{"compound": "amorphous Si3N4 with 4.3 NH2 and 4.3 NH per 100 Å² of surface", "system": "reaction Ru(tmm)(CO)3 → Ru(tmm)(CO)2* + CO (Ru(tmm)(CO)3 = tricarbonyl(trimethylenemethane)ruthenium) at a full inhibitor layer of butyltrihydroxysilane (bound by Si(nBu)(OH)3 + NH2* → SiC4H11O3* + NH3; 3.4 per nm²), less one molecule per cell,, in-plane cell area 1.16 nm²", "method": "rev-vdW-DF2//r2SCAN+rVV10", "remark": "not checked against measurements; its edge-sharing tetrahedra may be unusually reactive; one patch of a glass that a learned potential made; the reference layer relaxed to a lower form; the slab has a lower form", "apparent activation energy relative to the separated reactants [eV]": 1.64, "energy barrier with respect to the adsorbed state [eV]": 2.28, "ETS(inhibited) − ETS(uninhibited), each at its best site [eV]": 0.66, "reaction energy before product desorption, relative to the separated reactants [eV]": 1.20, "reaction energy to the fully separated products, referenced to the separated reactants [eV]": 1.21}
{"compound": "amorphous SiO2 with 4.1 OH per 100 Å² of surface", "system": "reaction O-H* + MoO2Cl2 → O-MoO2Cl* + HCl at a full inhibitor layer of CF3COOH (bound by CF3COOH + OH* → C2O2F3* + H2O; 3.4 per nm²), less one molecule per cell,, in-plane cell area 1.45 nm²", "method": "ωB97M-V//r2SCAN+rVV10", "remark": "not checked against measurements; one patch of a glass that a learned potential made; the slab has a lower form", "apparent activation energy relative to the separated reactants [eV]": 0.34, "energy barrier with respect to the adsorbed state [eV]": 1.09, "reaction energy before product desorption, relative to the separated reactants [eV]": -0.35, "reaction energy to the fully separated products, referenced to the separated reactants [eV]": 0.01}
{"compound": "bare TiN(100)", "system": "reaction [C4H7O]* + Ru(EtCp)(dmpd) → dmpd* + [C4H7O]Ru(EtCp)* (Ru(EtCp)(dmpd) = (2,4-dimethylpentadienyl)(ethylcyclopentadienyl)ruthenium) at a full inhibitor layer of butanal (bound by butanal → C4H7O* + ½ H2; 5.6 per nm²), less one molecule per cell,, 1.78 nm² cell", "method": "rev-vdW-DF2//r2SCAN+rVV10", "remark": "not checked against measurements; a structure isn't fully relaxed; from a constrained structure, not a true saddle", "apparent activation energy relative to the separated reactants [eV]": 4.51, "energy barrier with respect to the adsorbed state [eV]": 5.09}
{"compound": "Ru (0001), bare", "system": "reaction Hf(NEtMe)4 → Hf(NEtMe)3* + NEtMe* (Hf(NEtMe)4 = tetrakis(ethylmethylamido)hafnium) at a full inhibitor layer of butylphosphonic acid (bound by BuPO3H2 → PC4H10O3* + ½ H2; 5.7 per nm²), in-plane cell area 1.57 nm²", "method": "optB88-vdW//r2SCAN+rVV10", "remark": "not checked against measurements; a surface atom is drawn up, over an unknown barrier; the reference layer relaxed to a lower form; the top may be a constrained point on the way into the layer", "apparent activation energy relative to the separated reactants [eV]": 6.10, "ETS(inhibited) − ETS(uninhibited), each at its best site [eV]": 8.41}
{"compound": "amorphous InGaZnO4 with 6.9 OH per 100 Å² of surface", "system": "reaction O-H* + Ru(tmm)(CO)3 → O-Ru(CO)3(tmm·H)* (Ru(tmm)(CO)3 = tricarbonyl(trimethylenemethane)ruthenium) at a full inhibitor layer of (dimethylamino)trimethylsilane (bound by SiMe3(NMe2) + H* → SiC3H9* + C2H7N; 3.4 per nm²), less one molecule per cell,, in-plane cell area 1.16 nm²", "method": "HSE06-D3(BJ)//r2SCAN+rVV10", "remark": "not checked against measurements; from a constrained structure, not a true saddle; one patch of a glass that a learned potential made; the slab has a lower form; the true top may be higher", "apparent activation energy relative to the separated reactants [eV]": 1.39, "energy barrier with respect to the adsorbed state [eV]": 2.00, "ETS(inhibited) − ETS(uninhibited), each at its best site [eV]": 1.05}
{"compound": "Cu (111), bare", "system": "reaction Ru(EtCp)2 → Ru(EtCp)* + EtCp* (Ru(EtCp)2 = bis(ethylcyclopentadienyl)ruthenium) at a full inhibitor layer of acetic acid (bound by AcOH → C2H3O2* + ½ H2; 6.7 per nm²), less one molecule per cell,, in-plane cell area 1.48 nm²", "method": "r2SCAN+rVV10", "remark": "not checked against measurements; an unconfirmed saddle; the inhibitors move aside, over an unknown barrier", "apparent activation energy relative to the separated reactants [eV]": 2.74, "energy barrier with respect to the adsorbed state [eV]": 3.49, "ETS(inhibited) − ETS(uninhibited), each at its best site [eV]": 2.88}
{"compound": "amorphous TiO2 with 4.1 OH per nm²", "system": "reaction O-H* + Ru(tmm)(CO)3 → O-Ru(CO)3(tmm·H)* (Ru(tmm)(CO)3 = tricarbonyl(trimethylenemethane)ruthenium) at a full inhibitor layer of acetylacetone (enol) (bound by Hacac + OH* → C5H7O2* + H2O; 2.0 per nm²), 1.46 nm² cell", "method": "r2SCAN+rVV10", "remark": "not checked against measurements; from a constrained structure, not a true saddle; one patch of a glass that a learned potential made", "apparent activation energy relative to the separated reactants [eV]": 0.65, "energy barrier with respect to the adsorbed state [eV]": 1.49, "ETS(inhibited) − ETS(uninhibited), each at its best site [eV]": 0.36}
{"compound": "Mo (110), bare", "system": "reaction Ru(tmm)(CO)3 → Ru(tmm)(CO)2* + CO* (Ru(tmm)(CO)3 = tricarbonyl(trimethylenemethane)ruthenium) at a full inhibitor layer of pyridine (bound by pyridine → C5H4N* + ½ H2; 4.6 per nm²), in-plane cell area 1.54 nm²", "method": "rev-vdW-DF2//r2SCAN+rVV10", "remark": "not checked against measurements; from a constrained structure, not a true saddle", "apparent activation energy relative to the separated reactants [eV]": 2.84, "energy barrier with respect to the adsorbed state [eV]": 3.26, "ETS(inhibited) − ETS(uninhibited), each at its best site [eV]": 7.59}
{"compound": "W (110), bare", "system": "reaction [C5H7O2]* + Mo(cht)(CO)3 → [C5H7O2]Mo(cht)(CO)2* + CO (Mo(cht)(CO)3 = tricarbonyl(cycloheptatriene)molybdenum) at a full inhibitor layer of acetylacetone (enol) (bound by Hacac → C5H7O2* + ½ H2; 2.7 per nm²), in-plane cell area 1.48 nm²", "method": "optB88-vdW//r2SCAN+rVV10", "remark": "not checked against measurements; a spectator ligand has slipped on or left its metal; from a constrained structure, not a true saddle", "apparent activation energy relative to the separated reactants [eV]": 1.90, "energy barrier with respect to the adsorbed state [eV]": 2.66}
{"compound": "amorphous HfO2 with 6.7 OH per 100 Å² of surface", "system": "reaction [CH3S]* + HfCp(NMe2)3 → NMe2* + [CH3S]Hf(C5H5)(NMe2)2 (HfCp(NMe2)3 = (cyclopentadienyl)tris(dimethylamido)hafnium) at a full inhibitor layer of methanethiol (bound by MeSH + OH* → CH3S* + H2O; 3.3 per nm²), in-plane cell area 1.19 nm²", "method": "HSE06-D3(BJ)//r2SCAN+rVV10", "remark": "not checked against measurements; from a constrained structure, not a true saddle; one patch of a glass that a learned potential made; the true top may be higher", "apparent activation energy relative to the separated reactants [eV]": -0.51, "energy barrier with respect to the adsorbed state [eV]": 0.71}
{"compound": "amorphous Al2O3 with 7.2 OH per 100 Å² of surface", "system": "reaction O-H* + MoCl5 → O-MoCl4* + HCl at a full inhibitor layer of hexanethiol (bound by HexSH + OH* → C6H13S* + H2O; 4.5 per nm²), less one molecule per cell,, in-plane cell area 1.11 nm²", "method": "HSE06-D3(BJ)//r2SCAN+rVV10", "remark": "not checked against measurements; one patch of a glass that a learned potential made; the slab has a lower form", "apparent activation energy relative to the separated reactants [eV]": 0.62, "energy barrier with respect to the adsorbed state [eV]": 1.53, "ETS(inhibited) − ETS(uninhibited), each at its best site [eV]": 2.06, "reaction energy before product desorption, relative to the separated reactants [eV]": -0.56, "reaction energy to the fully separated products, referenced to the separated reactants [eV]": -0.25}
{"compound": "hydroxylated ZrO2(-111) in the monoclinic phase, with 4.5 bridging OH/nm²", "system": "reaction O-H* + MoO2Cl2 → O-MoO2Cl* + HCl at a full inhibitor layer of bis(dimethylamino)dimethylsilane (bound by SiMe2(NMe2)2 + H* → SiC4H12N* + C2H7N; 2.3 per nm²), less one molecule per cell,, in-plane cell area 1.33 nm²", "method": "rev-vdW-DF2//r2SCAN+rVV10", "remark": "not checked against measurements; from a constrained structure, not a true saddle; the true top may be higher", "apparent activation energy relative to the separated reactants [eV]": -1.75, "energy barrier with respect to the adsorbed state [eV]": 0.59, "ETS(inhibited) − ETS(uninhibited), each at its best site [eV]": -0.04}
{"compound": "amorphous MgSiO3", "system": "reaction Si-O + H2O → Si-OH + H-O of one molecule with one Si-O bond, at one 1.61 Å bond picked as typical, with the attacked Si bonded to 4 O, and the leaving O to 1 Si and 3 Mg at angles of 82°, 99° and 113° to the bond", "method": "PBE0-D3(BJ) on r2SCAN+rVV10 geometries", "remark": "barely checked against measurements; a learned potential made the glass; other bonds change too; probably about 0.2 eV too low, to judge by coupled cluster on molecules; the search is unsure in glasses with a metal; the attacked bond doesn't fully break", "E(TS) − E(free molecule) − E(empty glass) [eV]": 1.49}
{"compound": "GaAs(110), with one OH on each top Ga and one H on each top As", "system": "etch step *Ga + *AsH2 + HCl(g) → *Ga-Cl + AsH3(g) (HCl turning AsH2 into AsH3; once the site has reacted with 1 HCl), 1.35 nm² slab cell", "method": "rev-vdW-DF2//r2SCAN+rVV10", "remark": "not checked against measurements; a barrierless path may exist; a higher saddle may lie on the way; a lower path may exist; a surface atom is also pulled from its site; the saddle covers only a later part of the step; the surface is metastable, as it has a lower form", "ETS relative to the separated reactants [eV]": 0.13}